With HISS, we obtain for the intermetallic Sc5RhPd4(101) surface (P4/mmm, #123) (12.8 Å film) (remark: doubtful: it includes the strain energy of another functional's geometry) a surface formation energy of 1.72 J m-2. Calculations on MgMn2Cl6 (magnesium manganese chloride) (C2/m, #12) with DFT (r2SCAN) (remark: not the ground state) yield a maximum local spin moment of 4.567 Bohr magnetons. Calculations on ScAl2B6 (P6/mmm) with hybrid DFT (HSE06) yield a density of states N(E) averaged over approximately EF ± 0.4 eV of 0.136 states/eV per atom. With r2SCAN+D3(BJ), we obtain for Sn_Ga (next to 3 As and 1 P) in ordered Ga0.75Al0.25P0.25As0.75 (Pmm2, #25) (1 in 12) a substitution energy of 1.92 eV.